First-principles data

Q: What does revPBE give for the (111) face of Co in Fm-3m, no. 225 (4.0 Å thick)?
A: The work function is 4.59 eV.
In experiments on Co (fcc, Fm-3m), the work function is 5 eV.

Q: What does DFT-PBE give for the (001) face of orthorhombic NiSi in Pnma, no. 62 (8.3 Å thick)?
A: The work function is 4.48 eV.
Experiment gives NiSi (Pnma) a work function of 4.7 eV.

Q: What does DFT-PBE give for the (100) face of ZrCuSiAs in P4/nmm, no. 129 (5.5 Å thick)?
A: The work function is 4.52 eV.

Q: What does DFT-PBE give for a 2D form of NbMoS4?
A: The work function is 6.01 eV.